DFT results

Task: estimate the PBEsol result for trigonal GeSi5 [P3m1, #156].
Answer: volume per atom 20.4 A^3/atom

Q: What does rSCAN give for orthorhombic IrO5W [Amm2, #38] (+1.6% isotropic strain within the (001) plane)?
A: The average DOS within approximately ±0.2 eV of the Fermi level is 0.263 states/eV per atom, the strain energy is 12.14 meV atom⁻¹ and the ⟨σ∥⟩ (tension positive) is 9.218 GPa.

Q: What does MACE-MPA-0+D3(BJ) (machine-learned potential) give for MgZn6O7 [C2/m] (+2.4% uniaxial strain along [010])?
A: The volume per atom is 10.0 A^3/atom.

Q: What does EAM (force field) give for CoPtPdNi [Pmmm]?
A: The Hill shear modulus is 59.47 GPa, the E_VRH is 163.0 GPa, the Poisson's ratio (Hill) is 0.370, the longitudinal wave speed cL in a polycrystal is 4.621 km/s, the transverse acoustic velocity vT in polycrystalline form is 2.097 km/s and the θD from elastic constants is 300.4 K.

Task: estimate the PET-OMat-S (machine-learned potential) result for MnFeCo2Ni4 [Pmm2].
Answer: enthalpy of formation -0.05 eV/atom

Task: estimate the PBEsol result for monoclinic Al4S2SeTe [Pm, #6] (remark: doubtful).
Answer: electron band mass 0.49 mₑ

Task: estimate the HSE03 result for a sheet of InGaS3 (on the lattice of InGaSe3).
Answer: calculated lowest direct bandgap 1.385 eV

Q: What does rev-vdW-DF2 give for trigonal Ga2Ge2O5 [P-3m1, #164] (at 1.5 GPa)?
A: The volume change is -1.982 %.